With rev-vdW-DF2, we obtain for the reaction CuCl* → Cu* + Cl* on Al/Cu-terminated η2-CuAl(001) (axes b < c < a) a Cu-Cl distance in the transition state (breaking bond) of 3.15 Å, a magnitude of the transition state's imaginary frequency (rigid slab) of 62 cm-1, a net Bader charge on the adsorbate in the transition state of -1.42 e and a zero-point correction to the forward barrier of -0.01 eV.